Computed values

r²SCAN run on tungsten manganese boride (W2MnB2) in Cmmm, no. 65, (041)-oriented surface finished: surface energy = 3.08 J/m2
r2SCAN+rVV10 run on CdC2Br2 in P-3m1, no. 164, (0001)-oriented surface finished: surface energy = 0.10 J/m2
r²SCAN run on Hf-Ta-Os-Al compound HfTaOs4Al2 in P4/mmm, no. 123, (001)-oriented surface finished: surface energy = 3.11 J/m2
r²SCAN run on Sc-Ag-Sn compound ScAgSn in F-43m, no. 216, (111)-oriented surface finished: surface energy = 1.34 J/m2
r²SCAN run on yttrium cobalt silicide (YCoSi) in P4/nmm, no. 129, (001)-oriented surface finished: surface energy = 0.75 J/m2
r²SCAN run on lanthanum hafnium oxide (La2HfO5) in Pnma, no. 62, (101)-oriented surface finished: surface energy = 0.99 J/m2
r²SCAN run on LiLa3HfTiO9 in P-1, no. 2, (1-13)-oriented surface finished: surface energy = 1.18 J/m2
r²SCAN run on scandium ruthenium carbide (Sc3RuC4) in Immm, no. 71, (100)-oriented surface finished: surface energy = 2.26 J/m2